DFT results

We ran r2SCAN+rVV10 on the etch step *Ti + *OH + HF(g) + NH3(g) → *Ti-F + H2O(g) + NH3(g) (HF turning OH into H2O, with NH3 as the proton's relay, with its F going to Ti) on SrO-terminated tetragonal SrTiO3(001), hydroxylated with 3.3 μ2-OH (Sr–OH–Sr) and 3.3 lattice OH nm⁻² (1.21 nm² surface cell) (remark: the surface is metastable, as it has a lower form) and found that its length of the new Ti-F bond in the product is 2.12 Å.